First-principles data

compound  system  functional  remark  barrier for the same area of wall without the defect [eV]
O_N at the 180° (11-20) domain wall in wurtzite GaN  armchair 180° wall, charge state +1, A = 114 Å² per defect, wall moved as a whole and held flat  r2SCAN+rVV10  not checked against measurements  2.263
Si substituting for Hf paired with an O vacancy at the 180° domain wall on (010) in polar orthorhombic (Pca2₁) HfO2  wall without tetragonal-mode reversal or polar-layer shift, moving with O kept inside its metal tetrahedron, one q = 0 complex per 53 Å² of wall, located at (0, 0, 0) and (0.25, -0.25, 0.25) in the non-polar parent cell, 3-fold O site  r2SCAN+rVV10  not checked against measurements  0.264
Ti_Ga at the 180° (21-30) domain wall in wurtzite GaN  IDB* with kinks 2.5 u.c. apart, migration step = shift of the existing kinks, q = +1, A_wall = 87 Å² per defect  HSE06 on r2SCAN+rVV10 geometries  not checked against measurements  1.137
La in place of Zr paired with a vacancy of O at the 180° domain wall on (100) in polar orthorhombic (Pca21) ZrO2  with the tetragonal pattern reversed and the polar layers in register, charge +1, defect at (0, 0, 0) and (-0.25, -0.25, 0.25) of the non-polar parent's cell, 3-fold O site, one defect per 51 Å² of wall, wall moving with oxygen crossing the cation plane  LDA on r2SCAN+rVV10 geometries  not checked against measurements  0.103
Gd substituting for Zr at the 180° domain wall on (100) in ferroelectric orthorhombic (Pca2_1) ZrO2  unflipped tetragonal distortion, zero polar-layer shift across the wall, q = -1, defect at x = 0, y = 0, z = 0 of the nonpolar parent cell, areal density 1/(51 Å²) on the wall, wall migration with oxygen remaining in the same tetrahedral hole  r2SCAN+rVV10  not checked against measurements; depends on the cell's width  0.171
N substituting for O at the head-to-tail 90° (101) domain wall in tetragonal PbTiO3  defect of charge -1 located at (0, 0.5, 0.5) in the paraelectric parent cell, one per 89 Å² of wall area  r2SCAN+rVV10  not checked against measurements; a lower bound  0.043